wurtzite AlN (space group P63mc), Mg on Al's site next to a vacancy of N, charge -1, spin 1/2, about Cs symmetry, nucleus: N with 3 Al at 1.85 Å and 1 Mg at 2.07 Å, 4.87 Å from the atom with the most spin by PBEsol on HSE06 geometries -> ¹⁴N Fermi contact hyperfine constant 3.93 MHz, ¹⁴N anisotropic hyperfine constant b (A∥ = a + 2b) 0.34 MHz, e²Qq/h (¹⁴N) -0.39 MHz, site spin magnetisation (Voronoi-cell integration) 0.009 electrons
BN (space group F-43m), N on B's site, charge -1, spin 1/2, about Cs symmetry, nucleus: N with 1 N at 1.43 Å and 3 B at 1.54 to 1.61 Å, 2.87 Å from the atom with the most spin, mean of 2 alike by PBEsol on HSE06 geometries -> ¹⁴N Fermi contact hyperfine constant 3.81 MHz, ¹⁴N anisotropic hyperfine constant b (A∥ = a + 2b) 2.80 MHz, e²Qq/h (¹⁴N) 3.62 MHz, site spin magnetisation (Voronoi-cell integration) 0.041 electrons
α-GaN, Nᵢ-Sc_Ga pair, charge +1, spin 1, about Cs symmetry, nucleus: N with 1 N at 1.26 Å, 1 Ga at 1.93 Å and 1 Sc at 2.12 Å, part of the defect and with the most spin by PBEsol on HSE06 geometries -> ¹⁴N Fermi contact hyperfine constant 6.36 MHz, ¹⁴N anisotropic hyperfine constant b (A∥ = a + 2b) -10.4 MHz, e²Qq/h (¹⁴N) -0.54 MHz, site spin magnetisation (Voronoi-cell integration) 0.780 electrons
alpha-quartz GeO2 (space group P3121), Al on Ge's site next to N on O's site, charge +1, spin 1/2, about C1 symmetry, nucleus: N with 1 O at 1.33 Å, 1 Ge at 1.92 Å and 1 Al at 1.94 Å, part of the defect and with the most spin by PBEsol on HSE06 geometries -> ¹⁴N Fermi contact hyperfine constant 25.5 MHz, ¹⁴N anisotropic hyperfine constant b (A∥ = a + 2b) 31.7 MHz, e²Qq/h (¹⁴N) 4.67 MHz, site spin magnetisation (Voronoi-cell integration) 0.614 electrons
β-Si₃N₄, Rh_Si, charge -2, spin 3/2, about Cs symmetry, nucleus: N with 3 Si at 1.74 to 1.76 Å, 2.95 Å from the atom with the most spin by HSE06 -> ¹⁴N Fermi contact hyperfine constant 3.52 MHz, ¹⁴N anisotropic hyperfine constant b (A∥ = a + 2b) 0.79 MHz, e²Qq/h (¹⁴N) -2.30 MHz, asymmetry parameter of the electric-field-gradient (EFG) tensor 0.06, site spin magnetisation (Voronoi-cell integration) 0.044 electrons, s-orbital spin population in the atom's PAW sphere 0.004 electrons
sinoite (Si₂N₂O), B_Si-Al_Si pair, charge 0, spin 1, about C1 symmetry, nucleus: N with 1 B at 1.58 Å, 1 Si at 1.77 Å and 1 Al at 1.93 Å, with the most spin by HSE06 -> ¹⁴N Fermi contact hyperfine constant 13.8 MHz, ¹⁴N anisotropic hyperfine constant b (A∥ = a + 2b) 19.5 MHz, e²Qq/h (¹⁴N) 4.68 MHz, asymmetry parameter of the electric-field-gradient (EFG) tensor 0.48, site spin magnetisation (Voronoi-cell integration) 0.832 electrons, s-orbital spin population in the atom's PAW sphere 0.020 electrons
monoclinic HfO2 (space group P21/c), In on Hf's site next to N on O's site, charge -1, spin 1/2, on the O site with 3 Hf at a mean 2.08 Å, about C1 symmetry, nucleus: N with 2 Hf at 2.10 to 2.16 Å and 1 In at 2.11 Å, part of the defect and with the most spin by PBEsol on HSE06 geometries (remark: this charge is never the stable one) -> ¹⁴N Fermi contact hyperfine constant 16.5 MHz, ¹⁴N anisotropic hyperfine constant b (A∥ = a + 2b) 34.6 MHz, e²Qq/h (¹⁴N) 5.70 MHz, site spin magnetisation (Voronoi-cell integration) 0.809 electrons
α-Al₂O₃, N_O-Hf_Al pair, charge -1, spin 1/2, about C1 symmetry, nucleus: N with 3 Al at 1.82 to 1.92 Å and 1 Hf at 2.05 Å, part of the defect, 2.05 Å from the atom with the most spin by PBEsol on HSE06 geometries -> ¹⁴N Fermi contact hyperfine constant 1.15 MHz, ¹⁴N anisotropic hyperfine constant b (A∥ = a + 2b) 0.24 MHz, e²Qq/h (¹⁴N) -1.27 MHz, site spin magnetisation (Voronoi-cell integration) 0.001 electrons